Calculated properties

Q: What does r2SCAN+rVV10 give for one H2 molecule in densified amorphous SiO2 (at one cell's bottleneck, in a ring of 6 Si and 6 O atoms, centred 1.82 Å from the nearest atom of the undisturbed glass, closest contact H to O 2.25 Å, at the transition state) (remark: the glass is a bond-switching model)?
A: The harmonic wavenumber of the guest with the glass held still (highest mode) is 4490 cm-1, the harmonic wavenumber of the guest with the glass held still (2nd highest mode) is 870 cm-1, the harmonic wavenumber of the guest with the glass held still (3rd highest mode) is 630 cm-1, the harmonic wavenumber of the guest with the glass held still (4th highest mode) is 580 cm-1 and the harmonic wavenumber of the guest with the glass held still (5th highest mode) is 360 cm-1.